Computed values

[HSE06 hybrid DFT] interstitial O near the interface of SiO2 on Si0.5Ge0.5(001) strained to Si, 3.7 Å into the amorphous SiO2 from interface 2, bonded to 1 O + 1 Si at charge 0, bonded to 2 Si at charge -2 (remark: one site in one model; one charge is only metastable; not converged with the cell's size; its depth differs with its charge; this method missed its lab check): thermodynamic charge transition level ε(0/-2) referenced to the Si0.5Ge0.5 valence band maximum = -0.40 eV, trap level (0/-2) below EC of Si0.5Ge0.5 = 1.14 eV, defect level (0/-2) above EV of a-SiO2 = 4.05 eV, CTL (0/-2) depth below the a-SiO2 CBM = 3.42 eV, thermodynamic charge transition level ε(-1/-2) referenced to the Si0.5Ge0.5 valence band maximum = -0.41 eV, trap level (-1/-2) below EC of Si0.5Ge0.5 = 1.14 eV